First-principles data

crystal  symmetry  system  theory  result
cubic CaCu3V4O12  No. 204  -  r2SCAN meta-GGA  density 5.43 g/cm³; energy above competing phases 28 meV/atom; cohesive energy 5.53 eV/atom; states at Fermi level 0.30 per eV per atom
tetragonal Cu2ZnO4  No. 141  no spin  r2SCAN meta-GGA  density 5.57 g/cm³; cohesive energy 3.84 eV/atom